Formula	Symmetry	Theory	Result
Ac3MnGa2O9	No. 12	r2SCAN+U	V_zz(Mn) -5.05 ×10²¹ V/m²; EFG asymmetry parameter η at the Mn site 0.04; magnitude of e²qQ/h at the Mn site 40.3 MHz; highest pure quadrupole resonance frequency of manganese 12.1 MHz; V_zz(Ga) -2.75 ×10²¹ V/m²; EFG asymmetry parameter η at the Ga site 0.05
Y3In	Pm-3m	r²SCAN	V_zz(Y) 0.69 ×10²¹ V/m²; EFG asymmetry parameter η at the Y site 0.00; V_zz(In) 0.00 ×10²¹ V/m²
In4P6N12S	No. 8	r²SCAN	V_zz(S) -14.2 ×10²¹ V/m²; EFG asymmetry parameter η at the S site 0.94; magnitude of e²qQ/h at the S site 23.8 MHz; highest pure quadrupole resonance frequency of sulfur 13.5 MHz
Cs4PoSe	P4/mmm	r2SCAN+rVV10	V_zz(Cs) 2.92 ×10²¹ V/m²; EFG asymmetry parameter η at the Cs site 0.62; magnitude of e²qQ/h at the Cs site 0.242 MHz; highest pure quadrupole resonance frequency of cesium 0.050 MHz; V_zz(Po) 4.08 ×10²¹ V/m²; EFG asymmetry parameter η at the Po site 0.00
CaYPd2P2	P-3m1	r²SCAN	V_zz(P) -3.28 ×10²¹ V/m²; EFG asymmetry parameter η at the P site 0.00
Na3AlO3	No. 14	r²SCAN	V_zz(Al) 3.34 ×10²¹ V/m²; EFG asymmetry parameter η at the Al site 0.48; magnitude of e²qQ/h at the Al site 11.8 MHz; highest pure quadrupole resonance frequency of aluminum 3.41 MHz
Ba7Sn3N2	No. 65	r²SCAN	V_zz(N) 0.86 ×10²¹ V/m²; EFG asymmetry parameter η at the N site 0.01; magnitude of e²qQ/h at the N site 0.426 MHz; highest pure quadrupole resonance frequency of nitrogen 0.321 MHz
CaSnV2O8	No. 12	r²SCAN	V_zz(Ca) 3.15 ×10²¹ V/m²; EFG asymmetry parameter η at the Ca site 0.59; magnitude of e²qQ/h at the Ca site 3.11 MHz; highest pure quadrupole resonance frequency of calcium 0.642 MHz; V_zz(Sn) 2.14 ×10²¹ V/m²; EFG asymmetry parameter η at the Sn site 0.39